DFT results

Formula	Symmetry	Theory	Calculated density [g/cm3]	Energy above the convex hull of competing phases [meV/atom]	Crystal binding energy relative to isolated atoms [eV per atom]
Ca$_{2}$HgS$_{4}$Zn	I-4	DFT-r2SCAN	3.73	199	3.57